Compound & Symmetry & System & Theory & Density of states N(E) averaged over approximately E_F ± 0.2 eV [states/eV per atom] \\
\hline
orthorhombic LaNi2GeN & Cmcm & (100)-oriented surface, t_film = 3.7 Å & vdW-DF-C09 & 0.581 \\
Sc5NiAg4 & - & slab model of the (110) surface, slab thickness of about 9 Å, indexed in the ordered cell, Ag atoms nearest the surface replaced with Cu & DFT-PBEsol & 0.976 \\
rhombohedral MgHf2C & R3m & (11-20)-oriented surface, t_film = 8.1 Å & BEEF-vdW & 0.736 \\
cubic Ti3Cu2O & P4132 & (001)-oriented surface, t_film = 6.6 Å & r²SCAN+rVV10 & 0.950 \\
Ti2Se3 & R-3c & (10-11) surface, 10.3 Å film & DFT-PBEsol & 0.643 \\
monoclinic Au2Ag7Ga2 & C2/m & (110)-oriented surface, t_film = 4.6 Å & DFT-PBEsol & 0.351 \\
cubic Y6Al2N & Fm-3m & (111)-oriented surface, t_film = 21.9 Å & DFT (r2SCAN) & 0.870 \\
monoclinic Y6ZnSe5 & C2/m & (010)-oriented surface, t_film = 12.1 Å & vdW-DF2 & 0.539 \\